1. Ge(100)-(2×1) with one OH and one H coadsorbed on each dimer in a non-alternating arrangement along the row, Zr atom (in Cl3Zr; bonded to 3 Cl, and to 2 O of the surface) of reacted ZrCl4 (split into Cl3HOZr (with OH from the slab, on O) and Cl (on Ge)), areal coverage of 0.78 per square nanometer: r2SCAN ΔSCF on r2SCAN+rVV10 geometries (remark: not checked against measurements; other products may be lower; less sure, as electrons probably drifted into a level that the hole pulls down; less sure for a transition metal in a compound) EB(Zr 3d5/2) − EB(Zr 3d5/2 of Zr bonded to 4 Cl in gas-phase ZrCl4) -2.51 eV, electronic relaxation part of the zirconium 3d5/2 XPS shift, referenced to Zr attached to 4 Cl in ZrCl4 vapour -1.40 eV
2. bare (0001)-oriented β-Si3N4 surface, Zr atom (bonded to 4 N, and to 3 N of the surface) of intact adsorbed Zr(NEtMe)4, areal coverage of 0.67 per square nanometer: HSE06 ΔSCF on r2SCAN+rVV10 geometries (remark: not checked against measurements; the surface is metastable, as it has a lower form; partly dissociated, with a bond stretched by over 18%; less sure for a transition metal in a compound) core-level Zr 3d5/2 binding-energy shift (relative to Zr bonded to 4 N in gaseous Zr(NEtMe)4) 2.01 eV
3. monoclinic ZrO2(-111) hydroxylated to 4.5 bridged OH groups/nm², surface Zr atom (bonded to 6 O, and to O of the adsorbate; 1.5 Å below the adsorbate-free surface's top heavy atom; one of 2 alike) beside reacted 2,2,6,6-tetramethyl-3,5-heptanedione (enol) (split into C11H19O2 (on Zr) and H (on O)), areal coverage of 0.56 per square nanometer: PBEsol ΔSCF on r2SCAN+rVV10 geometries (remark: its lab check passed, but had no case like this; other products may be lower; less sure for a transition metal in a compound) Zr 3d5/2 chemical shift referenced to the substrate's own Zr 3d5/2 line 0.02 eV
4. hydroxylated hexagonal La2O3(0001), with 10.0 OH per nm², Zr atom (in C4H12N2Zr; bonded to 2 N, and to 3 O of the surface) of the adsorbed product of the step O-H* + O-Zr(NMe2)3* → (O)2Zr(NMe2)2* + HNMe2 (earlier: Zr(NMe2)4 binds at O-H and loses NMe2 as HNMe2), coverage 0.83 per nm²: r2SCAN ΔSCF on r2SCAN+rVV10 geometries (remark: not checked against measurements; one of several forms of this termination; the surface is metastable, as it has a lower form; the product may have lower forms; a little less sure, as it converged slowly; less sure for a transition metal in a compound) Zr 3d5/2 chemical shift relative to Zr bonded to 4 N in gaseous Zr(N(CH3)2)4 -1.50 eV, final-state (screening) part of the Zr 3d5/2 shift (relative to Zr bonded to 4 N in gaseous Zr(NMe2)4) -0.63 eV